Within BEEF-vdW, the point defect Ta_Po in cubic Cs2PoI6 (space group #225) (on 1 of 4 sublattice sites) is found to have a net spin moment of the cell of 0.929 μB and a largest spin moment on one atom of 0.699 μB.
Within r²SCAN, the point defect Sn_Al in cubic ScAgZnAl (space group #216) (on 1 of 8 sublattice sites) is found to have a density of states within about 0.4 eV of the Fermi level of 0.324 states/eV per atom.
The (10-10) surface of MoPt5 (space group P-62m) (12.4 Å film) was studied in r2SCAN+SOC (remark: doubtful: it includes the strain energy of another functional's geometry), where its surface energy equals 2.09 J/m².
Within HSE12s, CrSi2 (space group Fddd) is found to have an electron effective mass of 0.45 electron masses. In experiments on CrSi2 (C40, P6222), the electron mass is 7 m_e (density-of-states, approximate).
Pb substituting for Li in MgLi3 (space group Pm-3m) (1 in 24) was studied in SOGGA (remark: doubtful), where its substitution energy equals -1.06 eV.
hexagonal Hf3Ti3CoSb2 (space group #189) was studied in MACE-MPA-0 (machine-learned potential), where its bulk modulus equals 129 GPa.
Within PET-MAD-S 1.6 (machine-learned potential), orthorhombic Zr2PtSi2 (space group #71) is found to have a shear modulus (Hill average) of 92.02 GPa, a Young's modulus (Hill average) of 228.2 GPa, a Poisson's ratio (Hill average) of 0.240, a longitudinal speed of sound in a polycrystal of 5.618 km/s, a transverse speed of sound in a polycrystal of 3.286 km/s and an elastic Debye temperature of 422.7 K.
Within N12, the rhombohedral LiSn3BiTe5 (11-20) surface (space group #160) (slab thickness = 4.4 Å) is found to have a calculated smallest direct gap of 1.080 eV.
The point defect V_Au[0] (site 1 of 2) in orthorhombic Zr3Ti3Au2 (space group #25) (pure-element reservoirs, 32-atom supercell) was studied in r2SCAN+SOC (remark: doubtful: it includes the strain energy of another functional's geometry), where its formation energy equals 4.51 eV.
Within r²SCAN, the monoclinic Ca2Fe2Ge2N (010) surface (space group #12) (slab thickness = 5.9 Å) is found to have a density of states within about 0.2 eV of the Fermi level of 0.363 states/eV per atom, a spin polarisation near the Fermi level of 41.00 % and a largest spin moment on one atom of 2.620 μB.
Within PET-MAD-S 1.6 (machine-learned potential), a neutral Sr interstitial in Sr8Sb5S (space group I-4) (28-atom cell, from the pure elements) is found to have a formation energy of 0.02 eV.
the orthorhombic Ti5In6 (001) surface (space group #71) (slab thickness = 13.2 Å) was studied in r²SCAN, where its density of states within about 0.2 eV of the Fermi level equals 0.992 states/eV per atom.